HfF4(100), reaction Hf* + F* + H(Me2amd)(g) → Hf(Me2amd)* + HF(g) (Me2amd = N,N'-dimethylacetamidinate) at a top Hf atom (originally bonded to 6 F), 1.52 nm² cell by r²SCAN+rVV10 (remark: not checked against measurements) → reaction energy of the ligand's uptake -0.48 eV
the aqueous cleavage of the Si-N bond of Si(NHSiH3)2(OH)-NHSiH3 (a cluster model of silicon nitride) by water (helped by NH3), 3 further explicit waters, etchant at 1 mol/L, associative path by LC-ωPBE-D3(BJ)/SMD//B3LYP-D4 (remark: this method missed its lab check) → reactant-complex free energy at 25 °C, referenced to the free reactants 19.8 kJ/mol, G(TS1) − G(separated reactants) for Si–O formation at 25 °C 63.0 kJ/mol, ΔG(INT1, adduct) at 25 °C relative to separated reactants 59.9 kJ/mol, Gibbs energy ΔG of transition state 2 (transfer of hydrogen) relative to the infinitely separated reactants at 25 °C 63.7 kJ/mol, second-intermediate free energy referenced to the free reactants (adduct, 25 °C) 62.2 kJ/mol, Gibbs free energy of TS3 (H transfer) relative to the separated reactants at 25 °C 67.9 kJ/mol
wurtzite AlN with 8.33% Mg and 4.17% Ta on the cation sublattice, unstressed, disorder represented by a single Al42Mg4Ta2N48 quasirandom cell by r²SCAN+rVV10 → longitudinal wave velocity along the c axis at constant electric displacement 9.91 km s⁻¹
gas-phase reaction POCl3 + HF → POFCl2 + HCl by r²SCAN-D4//PBE0-D3(BJ) → enthalpy of reaction at 298 K -50.4 kJ/mol